Computed values

α-quartz SiO2 [P3221], Cr on Si's site, charge -2, spin 2, about C2 symmetry, nucleus: Si with 4 O at 1.56 to 1.65 Å, 3.11 Å from the atom with the most spin, mean of 2 alike by DD-PBE0 on HSE06 geometries -> net spin within the atom's Voronoi cell 0.004 electrons
diamond cubic Si, Te at a substitutional site next to the vacancy, charge -1, spin 1/2, about Cs symmetry, nucleus: Si with 4 Si at 2.36 Å, 4.01 Å from the atom with the most spin, mean of 2 alike by r2SCAN on HSE06 geometries -> net spin within the atom's Voronoi cell 0.018 electrons
monoclinic HfO2 [P21/c], Cr on Hf's site, charge +1, spin 1/2, about C1 symmetry, nucleus: Hf with 7 O at 2.05 to 2.28 Å, 3.32 Å from the atom with the most spin by PBEsol on HSE06 geometries -> net spin within the atom's Voronoi cell 0.004 electrons
4H-SiC, P dopant on a Si site next to a Si vacancy, 4H polytype, charge -2, spin 1/2, on the hexagonal site of Si and the quasi-cubic site of Si, about C1 symmetry, nucleus: P with 4 C at 1.70 to 1.85 Å, part of the defect, 3.73 Å from the atom with the most spin by PBEsol on HSE06 geometries -> net spin within the atom's Voronoi cell 0.000 electrons
rutile TiO2 [P42/mnm], vacancy of O, charge 0, spin 1, about C1 symmetry, nucleus: Ti with 6 O at 1.98 to 2.05 Å, 5.45 Å from the atom with the most spin by DD-PBE0 on HSE06 geometries -> net spin within the atom's Voronoi cell 0.582 electrons
c-In2O3, Fe dopant on an In site, charge +1, spin 2, on the In site with 6 O at a mean 2.19 Å, about C2 symmetry, nucleus: Fe with 6 O at 1.87 to 2.15 Å, part of the defect and with the most spin by r2SCAN on HSE06 geometries -> net spin within the atom's Voronoi cell 3.538 electrons
wurtzite GaN [P63mc], interstitial F next to interstitial F, charge -1, spin 1/2, about Cs symmetry, nucleus: Ga with 4 N at 1.90 to 1.97 Å, 1.9 Å from the atom with the most spin, mean of 2 alike by HSE06 -> net spin within the atom's Voronoi cell -0.008 electrons, s-orbital spin population in the atom's PAW sphere -0.005 electrons, PAW-sphere p spin population of the atom -0.012 electrons, d contribution to the site's PAW-sphere spin magnetisation 0.005 electrons
β-Si3N4, C interstitial defect, charge +3, spin 1/2, about Cs symmetry, nucleus: Si with 4 N at 1.70 to 1.86 Å, 2.83 Å from the atom with the most spin, mean of 2 alike by HSE06 -> net spin within the atom's Voronoi cell 0.013 electrons, s-orbital spin population in the atom's PAW sphere 0.003 electrons, PAW-sphere p spin population of the atom 0.005 electrons, d contribution to the site's PAW-sphere spin magnetisation 0.002 electrons
diamond-cubic Ge [Fd-3m], vacancy of Ge, at the measured lattice, charge -3, spin 1/2, about C1 symmetry, nucleus: Ge with 4 Ge at 2.46 to 2.52 Å, 5.63 Å from the atom with the most spin by r2SCAN on HSE06 geometries (remark: probably depends on the cell's size; sensitive to the k-mesh) -> net spin within the atom's Voronoi cell 0.017 electrons
monoclinic ZrO2 [P21/c], Ti on Zr's site, charge +2, spin 1, about C1 symmetry, nucleus: Zr with 7 O at 2.02 to 2.33 Å, 2.33 Å from the atom with the most spin by r2SCAN on HSE06 geometries (remark: a lower, rearranged state exists) -> net spin within the atom's Voronoi cell -0.021 electrons
Si2N2O [Cmc21], vacancy of O next to a vacancy of O, charge -1, spin 1/2, about Cs symmetry, nucleus: Si with 3 N at 1.76 to 1.80 Å and 1 Si at 2.44 Å, 2.85 Å from the atom with the most spin, mean of 2 alike by DD-PBE0 on HSE06 geometries -> net spin within the atom's Voronoi cell 0.152 electrons
HfZrO4 [Pc], Al on Hf's site next to a vacancy of O, polar orthorhombic phase, Hf and Zr in alternate (001) planes, charge 0, spin 1/2, on the O site with 2 Hf and 2 Zr at a mean 2.19 Å, about C1 symmetry, nucleus: Zr with 6 O at 2.03 to 2.26 Å, 3.52 Å from the atom with the most spin by DD-PBE0 on HSE06 geometries -> net spin within the atom's Voronoi cell 0.240 electrons